Calculated properties

Sn₅Ge₂As₂Te₁₀ in No. 8 was studied in r2SCAN+rVV10, where its mean atomic volume equals 29.7 A^3/atom.

Ni₃VS₄ in No. 215 was studied in r2SCAN meta-GGA, where its calculated VBM–CBM gap equals 0.00 eV.